{"compound": "diamond-cubic germanium", "system": "Si–B defect pair (Si_{Ge}–B_{Ge}), at the experimental lattice parameters, charge state -1, C_3v symmetry", "method": "HSE06", "bond length B-Si (at the defect, 64-site cell, one k-point) [Å]": 2.085}